Crystal	Symmetry	Method	Remark	Result	observed
Co3Ni3Cd2N2	P-4m2	PBEsol	-	density 9.214 g/cm³; mean distance to the nearest neighbour 2.050 Å; lattice constant a 3.789 Å; lattice constant c 7.605 Å	-
CSi2	P-3m1	PBE	-	density 2.840 g/cm³; mean distance to the nearest neighbour 1.952 Å; lattice constant a 3.209 Å; lattice constant c 8.938 Å; mean distance from the C site to its 4 nearest neighbours 1.879 Å	-
Ga2PSb	R3m	PBE	-	density 4.785 g/cm³; mean distance to the nearest neighbour 2.467 Å; lattice constant a 4.149 Å; lattice constant c 20.40 Å; mean distance from the Sb site to its 4 nearest neighbours 2.625 Å	-
InBSbAs	R3m	PBE	-	density 6.135 g/cm³; mean distance to the nearest neighbour 2.321 Å; lattice constant a 3.343 Å; lattice constant c 27.04 Å; mean distance from the B site to its 4 nearest neighbours 2.115 Å	-
Au2SnS3	Imm2	PBEsol	-	density 7.280 g/cm³; mean distance to the nearest neighbour 2.408 Å; lattice constant a 4.221 Å; lattice constant b 11.75 Å; lattice constant c 5.601 Å; mean distance from the S site to its 4 nearest neighbours 2.489 Å	-
KNaNb2O6	R3	r2SCAN	-	density 4.499 g/cm³; mean distance to the nearest neighbour 2.041 Å; lattice constant a 5.626 Å; lattice constant c 13.89 Å; mean distance from the K site to its 6 nearest neighbours 2.747 Å	K0.5Na0.5NbO3 (alloy, monoclinic perovskite): density = 4.54 g/cm³ (ceramic, X-ray density, X-ray diffraction)
rocksalt CrN	-	PBEsol	not the ground state	density 6.577 g/cm³; mean distance to the nearest neighbour 2.027 Å; lattice constant a 4.055 Å; mean distance from the Cr site to its 6 nearest neighbours 2.027 Å	density = 6.14 g/cm³ (cubic, theoretical), a = 4.14 Å (fcc metal lattice, 298 K)
CsMnH3	Pm-3m	PBEsol	-	density 4.561 g/cm³; mean distance to the nearest neighbour 2.226 Å; lattice constant a 4.111 Å; mean distance from the Cs site to its 12 nearest neighbours 2.907 Å	-
Mg3CdZn2S6	Pm	r2SCAN	-	density 3.198 g/cm³; mean distance to the nearest neighbour 2.395 Å; lattice constant a 6.849 Å; lattice constant b 3.960 Å; lattice constant c 9.736 Å; β of the conventional cell 90.06 °	-
SnPb3Se3Te	Pm	rev-vdW-DF2	-	density 7.533 g/cm³; mean distance to the nearest neighbour 3.027 Å; lattice constant a 4.448 Å; lattice constant b 4.402 Å; lattice constant c 12.44 Å; β of the conventional cell 90.29 °	-
PbSi4C5	R3m	PBE	-	density 5.273 g/cm³; mean distance to the nearest neighbour 1.915 Å; lattice constant a 3.218 Å; lattice constant c 40.00 Å; mean distance from the Pb site to its 4 nearest neighbours 2.185 Å	-
β-SiC	-	r2SCAN	-	density 3.224 g/cm³; mean distance to the nearest neighbour 1.886 Å; lattice constant a 4.355 Å; mean distance from the C site to its 4 nearest neighbours 1.886 Å	density = 3.211 g/cm³ (3C), a = 4.348 Å (cubic)
ZrTaSi2	Pmmm	PBEsol	-	density 8.293 g/cm³; mean distance to the nearest neighbour 2.652 Å; lattice constant a 3.708 Å; lattice constant b 3.791 Å; lattice constant c 4.677 Å; mean distance from the Zr site to its 12 nearest neighbours 2.882 Å	-
LiNbBr6	R-3	PBEsol	-	density 4.440 g/cm³; mean distance to the nearest neighbour 2.539 Å; lattice constant a 6.516 Å; lattice constant c 17.68 Å; mean distance from the Br site to its 2 nearest neighbours 2.611 Å	-
VSi2	I4/mmm	PBE	-	density 4.623 g/cm³; mean distance to the nearest neighbour 2.565 Å; lattice constant a 3.139 Å; lattice constant c 7.808 Å; mean distance from the V site to its 10 nearest neighbours 2.576 Å	VSi2 (hexagonal, P6222): density = 4.7 g/cm³
MgMnO2	P3m1	PBEsol	-	density 3.670 g/cm³; mean distance to the nearest neighbour 2.003 Å; lattice constant a 3.279 Å; lattice constant c 16.22 Å; mean distance from the Mn site to its 4 nearest neighbours 2.038 Å	-